First-principles data

At the r2SCAN meta-GGA level, Cs2Rb2HFBr2 (P2/m) shows an average electronic part of the relative permittivity of 2.498 and a directionally averaged long-wavelength refractive index of 1.581.

According to DFT (PBEsol), TlHSiF6 (P1) (remark: without LO-TO splitting) has a highest Γ-point phonon frequency of 2989 cm^-1.